Calculated properties

Within r2SCAN meta-GGA, Pd2AsSe (P21/c) is found to have a lattice constant a of 7.967 angstrom, a lattice parameter b of 6.301 angstrom, a c lattice constant of 5.823 angstrom, a ρ_calc of 8.385 g/cc, a mean nearest-neighbour (NN) spacing of 2.514 angstrom and a β (conventional cell) of 96.35 degrees. Within r²SCAN+D3(BJ)-ATM+SOC, the (11-20) surface of SrPdSb (P-6m2) (11.3 Å film) (remark: doubtful: it includes the strain energy of another functional's geometry) is found to have a γ_surf of 1.1 J/m^2.